First-principles data

Task: estimate the PET-OMAD-S+D3(BJ) (machine-learned potential) result for Mg<sub>5</sub>Se<sub>2</sub>Te<sub>3</sub> [I-4m2, no. 119].
Answer: shear modulus (Hill average) 10.73 GPa, Young's modulus (Hill average) 29.70 GPa, elastic constant C11 61.31 GPa, elastic constant C12 29.14 GPa, elastic constant C13 38.33 GPa and elastic constant C33 51.03 GPa

Task: estimate the DFT (PBE) result for Al<sub>4</sub>CuTi [Amm2, no. 38] (-0.5% biaxial strain in the (001) plane).
Answer: density of states within about 0.2 eV of the Fermi level 0.337 states/eV per atom, energy relative to the unstrained cell 0.522 meV/atom and mean in-plane stress, positive in tension -0.963 GPa

Task: estimate the DFT (PBEsol) result for Zn<sub>3</sub>MgO<sub>4</sub> [P3m1, no. 156] (-2% uniaxial strain along [0001]).
Answer: lowest optical phonon at the zone centre (negative if imaginary) 76.00 cm⁻¹

Measurements on FeOF (P42/mnm) find an ordered moment of 4.8 μB (for Fe, 4.2 K).
Task: estimate the DFT (PBEsol) result for iron oxyfluoride [Pmn2<sub>1</sub>, no. 31].
Answer: largest spin moment on one atom 3.542 μB

Q: What does PET-MAD-S 1.6+D3(BJ) (machine-learned potential) give for PtCdCl<sub>6</sub> [R-3m, no. 166]?
A: The lowest optical phonon at the zone centre (negative if imaginary) is -44.80 cm⁻¹.

Task: estimate the DFT (PBEsol) result for Al<sub>3</sub>P<sub>2</sub>As [Imm2, no. 44].
Answer: bulk modulus 82 GPa

Q: What does DFT (PBE) give for PtPd<sub>2</sub>Fe [Fmmm, no. 69] (no spin)?
A: The density of states within about 0.4 eV of the Fermi level is 1.934 states/eV per atom and the energy relative to the ferromagnetic start is 1066 meV per Fe atom.

Task: estimate the DFT (LDA) result for CaIn2 [P63/mmc] (-1.2% biaxial strain in the (0001) plane).
Answer: volume 24.7 Å³ per atom

Task: estimate the DFT (PBE) result for CoTa<sub>2</sub> [I4/mcm, no. 140].
Answer: density of states within about 0.2 eV of the Fermi level 0.868 states/eV per atom

Measurements on MnSr2O4 (I4/mmm) find an ordered moment of 2.42 μB (K2NiF4 type, for Mn, along c, neutron diffraction).
Q: What does WC give for MnSr<sub>2</sub>O<sub>4</sub> [I4/mmm, no. 139] (remark: not the ground state)?
A: The largest spin moment on one atom is 2.538 μB.

Q: What does revTPSS give for Ni<sub>2</sub>BaAs<sub>2</sub> [C2/m, no. 12] (remark: doubtful: it includes the strain energy of another functional's geometry)?
A: The formation energy is -0.65 eV per atom.

Task: estimate the DFT (PBEsol) result for copper silver selenide [Cmcm, no. 63] (remark: without LO-TO splitting).
Answer: highest zone-center phonon frequency 231 cm⁻¹